DFT results

[r²SCAN+D3(BJ)] Pt2BiSe3 [R-3m], In_Bi, substitution level 1/4: a-axis lattice constant = 7.401 Å, lattice parameter c = 17.17 Å, average of the 3 shortest interatomic distances from the doping site = 2.906 Å, per-atom volume change ΔV/V_0 = -1.077 %